Computed values

Task: estimate the DFT-LDA result for Sr2RuNbO6 (P4/mmm) (at 4.5 GPa) (remark: doubtful).
Answer: DOS near EF (about ±0.2 eV) 0.296 states/eV per atom, spin polarization around the Fermi energy -0.52 % and largest on-site spin moment 0.539 μ_B

Task: estimate the MS2 result for TiNb2N3 (P-3m1).
Answer: DOS near EF (about ±0.2 eV) 0.415 states/eV per atom

Q: What does DFT (PBE) give for HgZn (R-3m)?
A: The DOS near EF (about ±0.2 eV) is 0.334 states/eV per atom and the ⟨vF⟩ is 13.23 10⁵ m/s.

Q: What does LDA (VWN) give for Nb2Zr2N3 (I4/mmm) ([110] axis strained uniaxially by +1.2%)?
A: The DOS near EF (about ±0.2 eV) is 0.479 states/eV per atom.

Task: estimate the DFT (PBEsol) result for YZrRh4 (F-43m) (pressurized to 15 GPa).
Answer: DOS near EF (about ±0.2 eV) 0.650 states/eV per atom

Task: estimate the WC result for a 2D slab of FeS.
Answer: DOS near EF (about ±0.2 eV) 0.499 states/eV per atom

Q: What does DFT (PBEsol) give for Ag3Zn3Ge2 (Pmm2) (ε_biax = +2.4% in the (001) plane)?
A: The DOS near EF (about ±0.2 eV) is 0.356 states/eV per atom.

Task: estimate the PBE+D3(BJ) result for ScTaSe2Te2 (P3m1).
Answer: DOS near EF (about ±0.2 eV) 0.653 states/eV per atom

Task: estimate the DFT (PBEsol) result for AgCuAl (P3m1) ([0001] axis strained uniaxially by -2.4%).
Answer: DOS near EF (about ±0.2 eV) 0.306 states/eV per atom, ⟨vF⟩ 9.050 10⁵ m/s and longitudinal stress in uniaxial tension (+) or compression (−) -3.926 GPa

Task: estimate the rSCAN result for PtPdNi4 (R-3m).
Answer: DOS near EF (about ±0.2 eV) 1.430 states/eV per atom, spin polarization around the Fermi energy -61.33 % and largest on-site spin moment 0.861 μ_B

Q: What does DFT (PBEsol) give for B1 NbC?
A: The DOS near EF (about ±0.2 eV) is 0.361 states/eV per atom and the ⟨vF⟩ is 8.205 10⁵ m/s.

Task: estimate the DFT (PBE) result for BaPbO2S (P4/mmm) (pressurized to 1.5 GPa) (remark: doubtful).
Answer: DOS near EF (about ±0.2 eV) 0.260 states/eV per atom

Task: estimate the DFT-LDA result for a 2D slab of ZrSnSe3Te (+3% equibiaxial in-plane strain).
Answer: DOS near EF (about ±0.2 eV) 0.185 states/eV per atom, E(ε) − E(0) 16.47 meV per atom and mean in-plane stress (σxx + σyy)/2 (negative in compression) 1.966 N/m

Task: estimate the PBEsol+D3(BJ) result for blue gold (AuIn2) (ε_biax = -1% in the (001) plane).
Answer: DOS near EF (about ±0.2 eV) 0.326 states/eV per atom, ⟨vF⟩ 11.69 10⁵ m/s, E(ε) − E(0) 1.644 meV per atom and average of the two in-plane principal stresses (tension taken as positive) -1.148 GPa

Q: What does PW91 give for TiVO4 (I-4m2) (ε_biax = +3.6% in the (001) plane)?
A: The DOS near EF (about ±0.2 eV) is 0.579 states/eV per atom, the spin polarization around the Fermi energy is 97.40 % and the largest on-site spin moment is 0.992 μ_B.

Task: estimate the DFT-LDA result for SnH4 (Cmcm).
Answer: DOS near EF (about ±0.2 eV) 0.142 states/eV per atom